Calculated properties

r2SCAN with spin-orbit coupling run on GaB4As5 (I-4) finished: spin-orbit split-off energy Δ_SO (r2SCAN) = 0.257 eV, r²SCAN spin-splitting energy ΔE at the VBM = 0.000 meV, linear-in-k spin-splitting parameter of the valence band edge from r²SCAN = 0.00 eV Å, r2SCAN Rashba fraction of the VBM spin texture = 0.00 %, r²SCAN spin-splitting energy ΔE at the CBM = 1 meV
r2SCAN with spin-orbit coupling run on CdAl2SiSb4 (I-42m) finished: spin-orbit split-off energy Δ_SO (r2SCAN) = 0.639 eV, r²SCAN spin-splitting energy ΔE at the VBM = 0.000 meV, linear-in-k spin-splitting parameter of the valence band edge from r²SCAN = 0.18 eV Å, r2SCAN Rashba fraction of the VBM spin texture = 0.00 %, uniaxial share of the spin texture around the valence band maximum, calculated with r2SCAN = 50 %
r2SCAN with spin-orbit coupling run on chalcopyrite In0.5Al0.5As (I-42d) finished: spin-orbit split-off energy Δ_SO (r2SCAN) = 0.312 eV, r²SCAN spin-splitting energy ΔE at the VBM = 0.000 meV, linear-in-k spin-splitting parameter of the valence band edge from r²SCAN = 0.05 eV Å, r2SCAN Rashba fraction of the VBM spin texture = 0.00 %, r²SCAN spin-splitting energy ΔE at the CBM = 0.000 meV